formula	symmetry	case	method	remark	result
tetragonal LaCr2Si2C	P4/mmm	neutral Va_La, 24 atoms per supercell	r²SCAN	doubtful: the cells may be in different spin or electronic states, so their differences needn't come from the stated change	N(E) within ~0.4 eV of EF 0.457 states/eV per atom
hexagonal Y5Si3	P63/mcm	Sb_Si, 1 of 12 replaced	PBEsol	-	N(E) within ~0.4 eV of EF 0.692 states/eV per atom
NbWSnS6	-	sheet	mBEEF	-	N(E) within ~0.4 eV of EF 0.280 states/eV per atom
Ti6VSb2	P-62m	-	optB88-vdW	-	N(E) within ~0.4 eV of EF 1.076 states/eV per atom
purple plague (AuAl2)	Fm-3m	-	TM	-	N(E) within ~0.4 eV of EF 0.301 states/eV per atom
NbIr3	Pm-3m	-	LDA (VWN)	-	N(E) within ~0.4 eV of EF 0.457 states/eV per atom
tetragonal LaV2Si2C	P4/mmm	Al_Si, 1 of 8 replaced	PBEsol	-	N(E) within ~0.4 eV of EF 0.634 states/eV per atom
Sr3Nb2O7	I4/mmm	neutral Nb vacancy, 24-atom cell	r2SCAN+D3(BJ)-ATM	-	N(E) within ~0.4 eV of EF 0.381 states/eV per atom
hexagonal La3TiAlS7	P63	Se_S (site 3 of 3), 1 of 14 replaced	r²SCAN	-	N(E) within ~0.4 eV of EF 0.162 states/eV per atom; spin polarization P close to the Fermi level 88.76 %; net magnetic moment of the simulation cell (spin only) 4 μB; maximum local spin moment 1.313 μB
tetragonal ZrNi5Si	P4/mmm	neutral Si_i, 28 atoms per supercell	PBEsol	-	N(E) within ~0.4 eV of EF 0.452 states/eV per atom
Pt2NiCuAl6	P3m1	-	BEEF-vdW	-	N(E) within ~0.4 eV of EF 0.212 states/eV per atom
SrCaIr2Si2	P4mm	neutral Sr vacancy, 24-atom cell	optB86b-vdW	-	N(E) within ~0.4 eV of EF 0.488 states/eV per atom
MgTi4InC2	P-6m2	-	PBEsol	-	N(E) within ~0.4 eV of EF 0.595 states/eV per atom
trigonal Zr3Rh2PdAl3	P31m	Pt_Rh, 1 of 6 replaced	HSE12	-	N(E) within ~0.4 eV of EF 0.291 states/eV per atom
tetragonal Fe6Co2Pd3Ni	P4mm	Cr_Fe (site 3 of 6), 16.7% Cr doping	HSE06	-	N(E) within ~0.4 eV of EF 0.396 states/eV per atom; spin polarization P close to the Fermi level -23.72 %; net magnetic moment of the simulation cell (spin only) 23.39 μB; maximum local spin moment 3.414 μB
trigonal IrGe4	P3121	-	rev-vdW-DF2	-	N(E) within ~0.4 eV of EF 0.243 states/eV per atom